First-principles data

compound & symmetry & system & theory & remark & result \\
\hline
sapphire (aluminum(III) oxide) & - & Co$_\text{Al}$ defect, net spin 0 μB at charge 0 and 1 μB at charge -1, in a metastable form at charge -1 & r²SCAN & a lower electronic state was found; such values missed their lab check & emission bandwidth at 0 K for electron capture by a center of charge 0 0.79 eV; full width at half maximum of the emission band at 0 K for hole capture at charge -1 0.74 eV \\
baddeleyite (zirconium(IV) oxide) & - & Cl$_\text{O}$ defect, on the O site with 3 Zr neighbours at a mean 2.09 Å, net spin 0 μB at charge +1 and 1 μB at charge 0 & DD-r²SCAN & the host also self-traps holes; such values missed their lab check & full width at half maximum of the emission band at 0 K for hole capture at charge 0 0.55 eV \\
diamond cubic elemental silicon & - & As$_\text{Si}$-As$_\text{Si}$, net spin 0 μB at charge +2 and 1 μB at charge +1 & r²SCAN & the pair isn't bound at some charges; such values missed their lab check & emission bandwidth at 0 K for electron capture by a center of charge +2 0.10 eV \\
4H-SiC & P63mc & Si on C's site next to interstitial H, on the quasi-cubic site of C, net spin 0 μB at charge +1 and 1 μB at charge 0, in a metastable form at charge 0 & HISS & one charge is never the lowest (negative U); such values missed their lab check & full width at half maximum of the emission band at 0 K for hole capture at charge 0 0.56 eV \\